crystal  space group  theory  electronic density of states near the Fermi level (within about 0.2 eV) [states/eV per atom]  near-EF spin polarization [%]  largest on-site spin moment [Bohr magnetons]
Mn-Pd-Ni compound MnPdNi6  P4/mmm  LDA  1.587  -32.64  3.067